When the C interstitial at the 48.9° asymmetric Σ51 (1 -4 0)/(-10 -2 7) grain boundary in bcc Mo (site ranked 24 of 123 from the most stable by a learned potential, 0.81 solute atoms per nm²) is calculated with PBEsol + Landauer transport (remark: the same calculation in r2SCAN missed its lab check on pure metals' clean boundaries), the specific resistance added to the clean boundary's is 0.009 fΩ m², the specific resistance is 0.991 fΩ m², the mean electron reflection probability (incident from the (1 -4 0) grain) is 56.5 %, the mean electron reflection probability (incident from the (-10 -2 7) grain) is 54.3 % and the Landauer conductance per area is 0.5589 ×10¹⁵ S/m².